Simulation summary

crystal; case; method; remark; result
Ru(CH2C(CH)CH2)(cymene) adsorbed on Ru(0001); cymene: p-cymene; rev-vdW-DF2; -; "net Bader charge on the adsorbate -0.30 e; work function change on adsorption (one adsorbate per 1.59 nm²) -1.24 eV; highest harmonic wavenumber of the adsorbate 3101 cm-1"
WF6 on amorphous SiO2 with 4.1 OH/nm²; non-dissociative adsorption, θ = 0.69 nm⁻²; r²SCAN+rVV10; "one small patch, and a learned potential made the glass; the surface is metastable, as it has a lower form; at best metastable, as a reacted form is lower in r2SCAN+rVV10"; "net Bader charge on the adsorbate -0.02 e; vacuum level shift on adsorption -0.04 eV"
adsorbed CH2 on Mo(110); -; rev-vdW-DF2; -; "net Bader charge on the adsorbate -0.79 e; work function change on adsorption (one adsorbate per 1.12 nm²) -0.21 eV; highest harmonic wavenumber of the adsorbate 2936 cm-1"
Ti(N(CH3)2)2 adsorbed on Si-terminated C49-TiSi2(021) (axes a < c < b); -; rev-vdW-DF2; -; "net Bader charge on the adsorbate 0.23 e; work function change on adsorption (one adsorbate per 1.36 nm²) -1.01 eV; highest harmonic wavenumber of the adsorbate 3009 cm-1"
NH2 on amorphous HfO2 with 6.7 OH/nm²; non-dissociative adsorption, θ = 0.84 nm⁻²; r²SCAN+rVV10; "one small patch, and a learned potential made the glass; at best metastable, as a reacted form is lower in r2SCAN+rVV10"; "net Bader charge on the adsorbate -0.04 e; vacuum level shift on adsorption -0.18 eV; magnitude of the adsorbate's Hirshfeld spin moment 0.83 μB"
MoF6 adsorbed on hydroxylated α-Al2O3(0001), with 15.3 bridging OH per nm²; coverage 0.73 per nm², intact; r²SCAN+rVV10; a bond of the surface opens; "net Bader charge on the adsorbate -0.43 e; vacuum level shift on adsorption 1.43 eV"
SiH3SiH2 on F-precovered Ir(111) (13.6 F/nm²); slab cell with a surface area of 1.03 nm²; rev-vdW-DF2; -; "net Bader charge on the adsorbate 1.04 e; work function change on adsorption -1.25 eV; highest harmonic wavenumber of the adsorbate 2215 cm-1"
CH3F/Cu(111), clean surface; non-dissociative adsorption, θ = 1.14 nm⁻²; r²SCAN+rVV10; -; "net Bader charge on the adsorbate -0.04 e; work function change on adsorption -0.62 eV"